First-principles data

According to HSE06, Ba4Ga2O7 [P21/c] has a static dielectric constant ε$_{0}$ of 19.
According to r2SCANh, rhombohedral Sc$_{2}$GeTe$_{4}$ [R$\bar{3}$m] has a static dielectric constant ε$_{0}$ of 113.
At the r2SCAN level, monoclinic InNb$_{3}$O$_{9}$ [P2$_{1}$] shows a static dielectric constant ε$_{0}$ of 49.
At the r2SCAN+rVV10 level, tetragonal Ga$_{2}$SiS [I$\bar{4}$2d] shows a static dielectric constant ε$_{0}$ of 14.
At the HSE06 level, pyrochlore indium germanate shows a static dielectric constant ε$_{0}$ of 21.
According to r2SCANh, pseudowollastonite-type BaGeO3 [C2/c] has a static dielectric constant ε$_{0}$ of 8.
At the r2SCANh level, Rb2SbB3O8 [P21/c] shows a static dielectric constant ε$_{0}$ of 7.
At the PBE0 level, trigonal K$_{2}$Cd$_{2}$Si$_{2}$O$_{7}$ [P$\bar{3}$1m] shows a static dielectric constant ε$_{0}$ of 10.
Measurements on CaGa2O4 (phase not stated) find a static permittivity of 10.6 (ceramic, at microwave frequency, sintered at 1275 C). According to r2SCANh, monoclinic calcium gallate (CaGa$_{2}$O$_{4}$) [P2$_{1}$/c] has a static dielectric constant ε$_{0}$ of 10.
At the r2SCAN level, CuZn2GaS4 [I-42m] shows a static dielectric constant ε$_{0}$ of 9.
At the r2SCAN+rVV10 level, cubic potassium thioantimonate (K$_{3}$SbS$_{4}$) [I$\bar{4}$3m] shows a static dielectric constant ε$_{0}$ of 7.
At the r2SCANh level, orthorhombic TiGeO$_{4}$ [Cmmm] shows a static dielectric constant ε$_{0}$ of 48.
According to HSEsol, tetragonal ordered CaTe$_{0.8}$S$_{0.2}$ [I$\bar{4}$m2] has a static dielectric constant ε$_{0}$ of 8.
At the r2SCAN level, tetragonal Na$_{2}$CdGeO$_{4}$ [I$\bar{4}$] shows a static dielectric constant ε$_{0}$ of 6.
According to r2SCANh, Sr4As2O [I4/mmm] has a static dielectric constant ε$_{0}$ of 32.
According to r2SCAN0, tetragonal CaCdO$_{2}$ [P4/mmm] has a static dielectric constant ε$_{0}$ of 15.
According to r2SCANh, monoclinic Cu$_{2}$MgSiSe$_{2}$S$_{2}$ [C2] has a static dielectric constant ε$_{0}$ of 8.
At the HSE06 level, orthorhombic BaYInO$_{4}$ [Pca2$_{1}$] shows a static dielectric constant ε$_{0}$ of 18.
At the r2SCANh level, monoclinic SrCdB$_{2}$O$_{5}$ [C2/c] shows a static dielectric constant ε$_{0}$ of 9.
According to HSE06, monoclinic ZnZrNb$_{2}$O$_{8}$ [P2] has a static dielectric constant ε$_{0}$ of 32.
According to r2SCAN, rhombohedral Lu$_{6}$TeO$_{12}$ [R$\bar{3}$] has a static dielectric constant ε$_{0}$ of 15.
According to r2SCAN, rhombohedral Na$_{8}$Si$_{7}$O$_{18}$ [R$\bar{3}$c] has a static dielectric constant ε$_{0}$ of 8.
At the HSEsol level, ZnSiAsP [I212121] shows a static dielectric constant ε$_{0}$ of 11.
According to r2SCAN, monoclinic BiScO$_{4}$ [P2/c] has a static dielectric constant ε$_{0}$ of 18.
At the HSE06 level, La2ZrO5 [Pnma] shows a static dielectric constant ε$_{0}$ of 15.
According to B3LYP, trigonal BaMgO$_{2}$ [P3$_{1}$21] has a static dielectric constant ε$_{0}$ of 12.
At the r2SCAN+U, with PBEsol+U's ε∞ level, WO2F [C2/c] shows a static dielectric constant ε$_{0}$ of 22.
According to HSE06, wurtzite-derived Mg$_{2}$SbN$_{3}$ has a static dielectric constant ε$_{0}$ of 9.
According to r2SCAN, monoclinic ordered Ta$_{0.5}$Nb$_{0.5}$ON [P2$_{1}$] has a static dielectric constant ε$_{0}$ of 28.
According to r2SCAN+U, with HSE06's ε∞, monoclinic MgNiSi$_{2}$O$_{6}$ [C2/c] has a static dielectric constant ε$_{0}$ of 7.
According to r2SCANh, Y3In2Ga3O12 [Ia-3d] has a static dielectric constant ε$_{0}$ of 13.
At the r2SCAN+U, with HSE06's ε∞ level, FeTiO3 [Cc] shows a static dielectric constant ε$_{0}$ of 25.